Computed values

With PBEsol ΔSCF on r²SCAN+rVV10 geometries, we obtain for an O atom (in C12H10Co2O6; bonded to C; 4.1 Å above the adsorbate-free surface's top heavy atom) of reacted dicobalt hexacarbonyl tert-butylacetylene (rearranged) on clean AlN(101̄0) surface (coverage 0.59 per nm²) (remark: its lab check passed, but had no case like this; other products may be lower; less sure, as electrons probably drifted into a level that the hole pulls down) a core-level O 1s binding energy (from the vacuum level of the adsorbate-free surface, calibrated to one measured line) of 538.80 eV. With PBEsol ΔSCF on r²SCAN+rVV10 geometries, we obtain for a surface O atom (bonded to H and 3 Y; 0.6 Å below the adsorbate-free surface's top heavy atom) beside reacted hexafluoroacetylacetone (enol) (split into C5HF6O2 (on Y) and H (on O)) on hydroxyl-terminated bixbyite Y₂O₃(111) with 3.1 bridging OH groups per square nanometer (coverage 0.52 per nm²) (remark: its lab check passed, but had no case like this; other products may be lower) a core-level O 1s binding energy (from the vacuum level of the adsorbate-free surface, calibrated to one measured line) of 535.64 eV and a core-level O 1s binding-energy shift (relative to the substrate's own line) of 2.49 eV. Calculations on an O atom (bonded to 2 H, and to Ga of the surface) of intact adsorbed H2O on clean In₀.₅Ga₀.₅As(110) surface (coverage 0.69 per nm²) with PBEsol ΔSCF on r²SCAN+rVV10 geometries (remark: its lab check passed, but had no case like this; the alloy is an ordered stand-in) yield a core-level O 1s binding energy (from the vacuum level of the adsorbate-free surface, calibrated to one measured line) of 538.32 eV. Calculations on an O atom (bonded to C, and to Hf of the surface; accepting an H bond from O) of intact adsorbed hexafluoroacetylacetone (enol) on fluorinated m-HfO₂(001) with 7.6 bridging F/nm² (coverage 0.95 per nm²) with PBEsol ΔSCF on r²SCAN+rVV10 geometries (remark: its lab check passed, but had no case like this; one of several forms of this termination; the surface is metastable, as it has a lower form; at best metastable, as a reacted form is lower) yield a core-level O 1s binding energy (from the vacuum level of the adsorbate-free surface, calibrated to one measured line) of 537.36 eV and a core-level O 1s binding-energy shift (relative to the substrate's own line) of 0.84 eV. With HSE06 ΔSCF on r²SCAN+rVV10 geometries, we obtain for an O atom (in C5H7O2; bonded to C, and to Si of the surface; one of 2 alike) of reacted acetylacetone (enol) (split into C5H7O2 (on C and Si) and H (on C)) on adsorbate-free 4H-SiC(112̄0) surface (coverage 0.93 per nm²) (remark: other products may be lower) a core-level O 1s binding energy (from the vacuum level of the adsorbate-free surface, calibrated to one measured line) of 536.69 eV. With HSE06 ΔSCF on r²SCAN+rVV10 geometries, we obtain for a surface O atom (bonded to 2 Al, and to Sb of the adsorbate; accepting an H bond from O; level with the adsorbate-free surface's top heavy atom) beside the adsorbed product of the step O-H* + SbCl3 → O-SbCl2* + HCl on hydroxylated α-Al2O3(0001), with 15.3 bridging OH per nm² (coverage 0.73 per nm²) (remark: its lab check passed, but had no case like this; the product may have lower forms; less sure, as electrons probably drifted into a level that the hole pulls down) a core-level O 1s binding energy (from the vacuum level of the adsorbate-free surface, calibrated to one measured line) of 534.49 eV and a core-level O 1s binding-energy shift (relative to the substrate's own line) of 0.33 eV. Calculations on a surface O atom (bonded to 2 Ga, and to Al of the adsorbate; 1.8 Å below the adsorbate-free surface's top heavy atom) beside the adsorbed product of the step O-H* + AlCl3 → O-AlCl2* + HCl on hydroxylated β-Ga2O3(010), with 5.8 terminal OH and 5.8 bridging OH per nm² (coverage 0.73 per nm²) with PBEsol ΔSCF on r²SCAN+rVV10 geometries (remark: its lab check passed, but had no case like this; the product may have lower forms) yield a core-level O 1s binding energy (from the vacuum level of the adsorbate-free surface, calibrated to one measured line) of 535.79 eV and a core-level O 1s binding-energy shift (relative to the substrate's own line) of 0.01 eV. Calculations on an O atom (bonded to C and Si) of intact adsorbed Si(OEt)4 on (1̄11)-oriented monoclinic ZrO₂ after surface hydroxylation (4.5 × 10¹⁴ OH/cm² in bridging sites) (coverage 0.75 per nm²) with PBEsol ΔSCF on r²SCAN+rVV10 geometries (remark: its lab check passed, but had no case like this; a bond of the surface opens) yield a core-level O 1s binding energy (from the vacuum level of the adsorbate-free surface, calibrated to one measured line) of 536.88 eV and a core-level O 1s binding-energy shift (relative to the substrate's own line) of 2.05 eV. Calculations on a surface O atom (bonded to Ga, and to Zn of the adsorbate; 0.1 Å above the adsorbate-free surface's top heavy atom) beside the adsorbed product of the step O-H* + ZnEt2 → O-ZnEt* + C2H6 on GaAs(110) fully covered with Ga-OH and As-H groups (one OH per top Ga, one H per top As) (coverage 0.74 per nm²) with HSE06 ΔSCF on r²SCAN+rVV10 geometries (remark: its lab check passed, but had no case like this; the surface is metastable, as it has a lower form; the product may have lower forms) yield a core-level O 1s binding energy (from the vacuum level of the adsorbate-free surface, calibrated to one measured line) of 533.71 eV. With r²SCAN ΔSCF on r²SCAN+rVV10 geometries, we obtain for a surface O atom (bonded to H and 2 La; 0.1 Å above the adsorbate-free surface's top heavy atom) beside reacted HCOOH (split into CHO2 (on La) and H (on O)) on hydroxylated hexagonal La₂O₃(0001) (10.0 OH/nm²) (coverage 0.83 per nm²) (remark: its lab check passed, but had no case like this; one of several forms of this termination; the surface is metastable, as it has a lower form; other products may be lower; a little less sure, as it converged slowly) a core-level O 1s binding energy (from the vacuum level of the adsorbate-free surface, calibrated to one measured line) of 534.08 eV. Calculations on a surface O atom (bonded to Mg, and to C of the adsorbate; 2.0 Å above the adsorbate-free surface's top heavy atom) beside intact adsorbed Mo(CO)6 on clean MgO(100) surface (coverage 0.71 per nm²) with HSE06 ΔSCF on r²SCAN+rVV10 geometries (remark: its lab check passed, but had no case like this; a bond of the surface opens) yield a core-level O 1s binding energy (from the vacuum level of the adsorbate-free surface, calibrated to one measured line) of 535.77 eV and a core-level O 1s binding-energy shift (relative to the substrate's own line) of 2.07 eV. With HSE06 ΔSCF on r²SCAN+rVV10 geometries, we obtain for a surface O atom (bonded to H and Si, and to Al of the adsorbate; 0.1 Å below the adsorbate-free surface's top heavy atom) beside the adsorbed product of the step O-AlEt2* + O3 → O-AlEt(CH2CH2-OOOH)* (earlier: AlEt3 monomer binds at O-H and loses Et as C2H6) on low-cristobalite SiO₂ (101) facet terminated by single silanols at 4.9/nm² (coverage 0.61 per nm²) (remark: its lab check passed, but had no case like this; the product may have lower forms) a core-level O 1s binding energy (from the vacuum level of the adsorbate-free surface, calibrated to one measured line) of 539.80 eV and a core-level O 1s binding-energy shift (relative to the substrate's own line) of 1.85 eV. Calculations on an O atom (bonded to 2 Zr at 1.92 to 2.07 Å and 1 Ti at 2.07 Å; 3.3 Å from the defect's centre; 2.0 Å into the monoclinic ZrO2(010) from the electrode's outer plane) at Cl on O's site (2.3 Å into the monoclinic ZrO2(010) from the electrode's outer plane) in a stack of monoclinic ZrO2(010) between TiN(001) electrodes with PBEsol ΔSCF on r²SCAN geometries (remark: atoms' shifts narrowly missed their lab check; one small model of the interface; the stack has a lower, rebuilt form; includes a wider rearrangement of the stack; the stack's own moments are left out; the oxide's binding energies are probably too high) yield a core-level O 1s binding energy (from the Fermi level, calibrated to one measured line) of 531.05 eV. With PBEsol ΔSCF on r²SCAN+rVV10 geometries, we obtain for a surface O atom (bonded to H and 2 Zn; donating an H bond to O; 0.2 Å above the adsorbate-free surface's top heavy atom) beside intact adsorbed H2S on hydroxylated (0001) surface of wurtzite ZnO with 5.6 bridging OH groups per nm² (coverage 0.92 per nm²) (remark: its lab check passed, but had no case like this; the slab has an unscreened polarization field; the slab's own field lowers the top's lines by roughly 0.2 eV against the substrate's; at best metastable, as a reacted form is lower; a bond of the surface opens) a core-level O 1s binding energy (from the vacuum level of the adsorbate-free surface, calibrated to one measured line) of 533.55 eV and a core-level O 1s binding-energy shift (relative to the substrate's own line) of 0.03 eV. With HSE06 ΔSCF on r²SCAN+rVV10 geometries, we obtain for an O atom (in C5HF6O2; bonded to C, and to Sn of the surface; one of 2 alike) of reacted hexafluoroacetylacetone (enol) (split into C5HF6O2 (on Sn) and H (on O)) on bare (110) surface of rutile SnO₂ (coverage 0.78 per nm²) (remark: its lab check passed, but had no case like this; other products may be lower) a core-level O 1s binding energy (from the vacuum level of the adsorbate-free surface, calibrated to one measured line) of 538.30 eV and a core-level O 1s binding-energy shift (relative to the substrate's own line) of 1.30 eV. Calculations on a surface O atom (bonded to 3 W, and to Si of the adsorbate; 0.2 Å above the adsorbate-free surface's top heavy atom) beside reacted SiMe3Cl (split into C3H9Si (on O) and Cl (on W)) on W(110), with half a layer of O in threefold hollows (2×1) (coverage 0.88 per nm²) with RPBE ΔSCF on r²SCAN+rVV10 geometries (remark: its lab check passed, but had no case like this; other products may be lower) yield a core-level O 1s binding energy (from the Fermi level, calibrated to one measured line) of 531.69 eV. With r²SCAN ΔSCF on r²SCAN+rVV10 geometries, we obtain for an O atom (bonded to Si of the surface; accepting 2 H bonds from N) of reacted O2 (split into O (on Si) and H2NO (with NH2 from the slab, with no bond to the surface)) on NH₂/NH-terminated β-Si₃N₄(101̄0) with 4.5 NH₂ nm⁻² and 4.5 NH nm⁻² (coverage 0.76 per nm²) (remark: its lab check passed, but had no case like this; other products may be lower; less sure, as electrons probably drifted into a level that the hole pulls down) a core-level O 1s binding energy (from the vacuum level of the adsorbate-free surface, calibrated to one measured line) of 533.60 eV. Calculations on an O atom (in CO; bonded to C) of reacted CO (inserted into a surface Ge-Si bond) on Si₀.₅Ge₀.₅(100) passivated with OH on the Si end and H on the Ge end of every dimer, switching sides from one dimer to the next in the row (coverage 0.82 per nm²) with PBEsol ΔSCF on r²SCAN+rVV10 geometries (remark: one random arrangement of the alloy; other products may be lower; less sure, as electrons probably drifted into a level that the hole pulls down) yield a core-level O 1s binding energy (from the vacuum level of the adsorbate-free surface, calibrated to one measured line) of 535.41 eV. Calculations on an O atom (bonded to 2 Si at 1.61 to 1.67 Å with an angle of 126°; 2.4 Å from the defect's centre; 3.4 Å into the amorphous SiO2 from the electrode's outer plane) at an O vacancy (1.7 Å into the amorphous SiO2 from the electrode's outer plane) in a stack of amorphous SiO₂ sandwiched between W(110) electrodes with 1.8 additional O atoms/nm² with PBEsol ΔSCF on r²SCAN geometries (remark: atoms' shifts narrowly missed their lab check; one small model of the interface; the stack has a lower, rebuilt form; the oxide's binding energies are probably too high) yield a core-level O 1s binding energy (from the Fermi level, calibrated to one measured line) of 531.94 eV. Calculations on an O atom (in a molecule with no bond to the surface; bonded to C and Hf; O-C 1.39 Å, O-Hf 1.90 Å) of intact adsorbed Hf(OMe)4 on Ru(0001), with a full layer of H in fcc hollows (coverage 0.99 per nm²) with RPBE ΔSCF on r²SCAN+rVV10 geometries (remark: its lab check passed, but had no case like this; the hole is probably overscreened in this small cell) yield a core-level O 1s binding energy (from the Fermi level, calibrated to one measured line) of 532.27 eV. With r²SCAN ΔSCF on r²SCAN+rVV10 geometries, we obtain for an O atom (bonded to C and Si, and to Ge of the surface) of intact adsorbed SiMe3(OMe) on bare Ge(100) p(2×2) surface with tilted dimers (coverage 0.78 per nm²) (remark: its lab check passed, but had no case like this) a core-level O 1s binding energy (from the vacuum level of the adsorbate-free surface, calibrated to one measured line) of 537.92 eV. With r²SCAN ΔSCF on r²SCAN+rVV10 geometries, we obtain for an O atom (in CHO2; bonded to C, and to In of the surface; one of 2 alike) of reacted HCOOH (split into CHO2 (on In) and H (on O)) on (111)-oriented bixbyite In₂O₃ with a bare surface (coverage 0.56 per nm²) (remark: other products may be lower) a core-level O 1s binding energy (from the vacuum level of the adsorbate-free surface, calibrated to one measured line) of 537.31 eV, a core-level O 1s binding-energy shift (relative to the substrate's own line) of 2.37 eV, an initial-state part of the O 1s shift (relative to the substrate's own line) of 0.82 eV and a final-state (screening) part of the O 1s shift (relative to the substrate's own line) of 1.55 eV. With PBEsol ΔSCF on r²SCAN+rVV10 geometries, we obtain for a surface O atom (bonded to Ti, and to Mg of the adsorbate; 0.3 Å below the adsorbate-free surface's top heavy atom) beside the adsorbed product of the step O-H* + MgCp2 → O-Mg(C5H5)* + CpH on hydroxylated anatase TiO₂ (001) facet with 4.7 singly coordinated OH groups per nm² (coverage 0.78 per nm²) (remark: its lab check passed, but had no case like this; the real surface's full reconstruction is left out; the product may have lower forms) a core-level O 1s binding energy (from the vacuum level of the adsorbate-free surface, calibrated to one measured line) of 535.19 eV and a core-level O 1s binding-energy shift (relative to the substrate's own line) of -0.49 eV. Calculations on an O atom (in HO2; bonded to H and O; accepting an H bond from O, donating an H bond to N) of the adsorbed product of the step NH2* + H2O2 → OOH* + NH3 on amorphous Si₂N₂O surface with NH₂, OH and NH densities of 1.7, 3.4 and 3.4 nm⁻², respectively (coverage 0.85 per nm²) with PBEsol ΔSCF on r²SCAN+rVV10 geometries (remark: its lab check passed, but had no case like this; one small patch, and a learned potential made the glass; the surface is metastable, as it has a lower form; the product may have lower forms; less sure, as electrons probably drifted into a level that the hole pulls down) yield a core-level O 1s binding energy (from the vacuum level of the adsorbate-free surface, calibrated to one measured line) of 538.58 eV and a core-level O 1s binding-energy shift (relative to the substrate's own line) of 2.24 eV.